Formula	Symmetry	System	Functional	Remark	Result
hydrolytic cleavage of the silicon–germanium bond of the SiGe model compound SiH2(GeH3)-GeH3 facilitated by aqueous H3PO4	-	3 additional explicit water molecules, 1 M etchant, direct pathway without adduct formation	LC-ωPBE-D3(BJ)/SMD//B3LYP-D4	this method missed its lab check	Gibbs free energy of the reactant complex relative to the separated reactants at 25 °C 24.0 kJ mol⁻¹; Gibbs free energy of the first transition state (Si-O bond formation and Si-Ge bond cleavage) relative to the separated reactants at 25 °C 145.2 kJ mol⁻¹; ΔG‡ of TS2 (3 H transfers) measured from the separated reactants at 25 °C 140.0 kJ mol⁻¹; Gibbs free energy change from the separated reactants to the product complex at 25 °C -17.3 kJ mol⁻¹
low-density a-InGaZnO4 (ρ = 5.24 g/cm³)	-	O atom (bonded to 1 In and 2 Ga; 2.89 Å from the defect) at an O vacancy (charge +2; the missing O was bonded to 1 In, 1 Ga and 1 Zn; nearest metals In at 2.2 Å, Zn at 2.7 Å, Ga at 2.8 Å, Zn at 3.0 Å and Zn at 3.2 Å)	r2SCAN meta-GGA	not checked against measurements; a learned potential made the glass; without the cell's charged background, about 0.2 eV higher per unit of positive charge; with the core hole its sign may differ	initial-state O 1s binding energy relative to the average for oxygen in the defect-free film 0.52 eV; initial-state O 1s core-level shift (CLS) from the same atom's binding energy in the pristine structure -0.14 eV
an isolated pair of neutral Sc and Re atoms	-	lowest electronic state found, relative to the separate atoms	scalar-relativistic ωB97M-V	not checked against measurements	interaction potential at an internuclear distance of 0.3 Å 8893.7 eV; interaction potential at an internuclear distance of 0.35 Å 5942.0 eV; interaction potential at an internuclear distance of 0.4 Å 4070.8 eV; interaction potential at an internuclear distance of 0.45 Å 2847.6 eV; interaction potential at an internuclear distance of 0.5 Å 2042.7 eV; interaction potential at an internuclear distance of 0.6 Å 1122.0 eV
the gas-phase dissociative electron attachment e⁻ + WF6 → WF5 + F⁻	-	-	B2GP-PLYP-D3(BJ)//ωB97X-D3(BJ)	not checked against measurements	0 K thermochemical threshold energy 1.71 eV
Ti in place of one Ru atom 4.2 Å below the Ru(0001) surface	-	-	BEEF-vdW on rescaled rev-vdW-DF2 geometries	the same calculation in rev-vdW-DF2 missed its lab check on pure metals	energy to replace one ruthenium atom with titanium using the elemental solids as reservoirs -0.98 eV
gaseous GePhCl3	-	name: trichloro(phenyl)germane	ωB97M-V without VV10//ωB97X-D3(BJ)	not checked against measurements	static isotropic electronic polarizability α_iso 20.8 Å^3
a free-standing (001) film of 6 cation layers cut from polar orthorhombic (Pca21) HfO2	-	polar axis c, 1×2 cell, with 2 × (OH⁻ added on the positive face and H⁺ added on the negative face), doped with 2 Al for Hf and 1 O vacancy per 52 Å² cell, dopants in the outermost cation layer at the polarization's negative face	r²SCAN on r²SCAN+rVV10 geometries	not checked against measurements; sensitive to the arrangement of H	doping-induced change in the vacuum level difference (positive polar surface minus negative polar surface) -0.30 eV
bare cobalt(0001)	-	full inhibitor layer of butylphosphonic acid (bound by BuPO3H2 → PC4H10O3* + ½ H2), 1.47 nm² surface unit cell, packing density 5.4 molecules/nm²	r²SCAN+rVV10	-	work function 3.54 eV
brookite TiO2 alloyed with Hf on the Ti sublattice (1 Hf per 16 formula units)	-	relaxed to zero stress	r²SCAN+rVV10	this method missed its lab check; these methods wrongly put other TiO2 phases below rutile; the brookite cell's phonons weren't tested	relative energy (rutile = 0) -16.7 meV per formula unit
amorphous Si3N4 with surface densities of 4.3 NH2 and 4.3 NH per nm²	-	reaction N-H* + MoO2(acac)2 → N-MoO(OH)(acac)2* (MoO2(acac)2 = bis(acetylacetonato)dioxomolybdenum), simulation cell cross-section 2.33 nm²	optB88-vdW//r²SCAN+rVV10	r2SCAN+rVV10 missed its lab check on barriers; its edge-sharing tetrahedra may be unusually reactive; one patch of a glass that a learned potential made; the slab has a lower form	ΔE‡ (from the adsorbed state) 0.92 eV; E_TS relative to the separated reactants -0.45 eV
lone Ni adatom on a suspended 1H-MoS2 sheet, one layer thick, where the three S columns around one ring are vacant	-	-	r²SCAN+rVV10	this method missed its lab check	E_bind at the most favourable binding site, free-atom reference, positive when bound 4.58 eV; saddle-point energy for permeation relative to the free atom -3.88 eV; most favourable site energy per Ni atom relative to bulk Ni 0.27 eV; formation energy of the pass-through transition state, referenced to bulk Ni 0.97 eV; most favourable site energy, adatom on the perfect sheet taken as zero -1.31 eV; E_TS for penetration vs. adatom on the pristine sheet -0.61 eV
initially bare Cu(110), after adsorbing 2.8 H per nm²	-	0.72 nm² cell	RPBE//r²SCAN+rVV10	r2SCAN+rVV10 missed its lab check on level shifts	work function 4.28 eV; change in work function from the unmodified surface -0.02 eV
BMe3 adsorbed on hydroxylated α-Al2O3(0001), with 15.3 bridging OH per nm²	-	coverage 0.73 per nm², intact	r²SCAN+rVV10	-	shortest bond length between an B atom of the adsorbate and an O atom of the surface 1.70 Å; maximum adsorption-induced B–C bond length change 0.057 Å; maximum adsorption-induced C–H bond length change 0.011 Å
TiCl4 adsorbed on hydroxylated rutile SnO2(110), with 4.7 terminal OH and 4.7 bridging OH per nm²	-	coverage 0.78 per nm², intact	HSE06-D3//r²SCAN+rVV10	not checked against measurements; depends on the slab's thickness	E_slab+ads − E_slab − E_ads,free -1.24 eV
a 5-atom Au cluster on monolayer MoS2	-	lowest flat-lying form	r²SCAN+rVV10	the program warned about an electronic state; the flat form isn't level	shortest Au-Au distance in the cluster 2.64 Å; nearest-neighbor distance to a surface S atom 2.40 Å; Q_Bader of the cluster 0.08 e; sum of the Hirshfeld spin moments of the cluster atoms 0.6 Bohr magnetons; E_adh, frozen free-cluster reference (positive = bound) 2.46 eV
4H-SiC	P6_3mc, No. 186	Si vacancy paired with interstitial F, 4H polytype, charge -2, spin 1/2, on the quasi-cubic site of Si, about Cs symmetry, nucleus: C with 3 Si at 1.77 Å, 3.55 Å from the atom with the most spin, mean of 2 alike	r²SCAN on HSE06 geometries	-	integrated spin magnetization in the atom's Voronoi volume 0.065 electrons